Computed values

gas-phase abstraction Ru(PhEt)(chd) + H → Ru(cyclo[CH2CHCHCHCHCH])(PhEt) + H2, PhEt: ethylbenzene, chd: 1,3-cyclohexadiene by PW6B95-D3(BJ)//ωB97X-D3(BJ) (remark: the same calculation in ωB97M-V missed its lab check on transition metals' reaction enthalpies) → molar reaction enthalpy Δ_rH at T = 298 K -83.4 kJ/mol
gas-phase reaction SiH3(NEtMe) → SiH2 + HNEtMe by ωB97M(2)//PBE0-D3(BJ) (remark: not checked against measurements) → ΔH(298 K) of reaction 271.2 kJ/mol
gas-phase reaction Ir(iPr-amd)(C2H4)2 + H2 → IrH(C2H4)2 + HiPr-amd, iPr-amd: N,N'-diisopropylacetamidinato by r²SCAN-D4//PBE0-D3(BJ) (remark: not checked against measurements) → ΔH(298 K) of reaction 102.6 kJ/mol
gas-phase reaction TiEt4 + HF → TiEt3F + C2H6 by CCSD(T)//PBE0-D3(BJ) (remark: not checked against measurements) → ΔH(298 K) of reaction -230.6 kJ/mol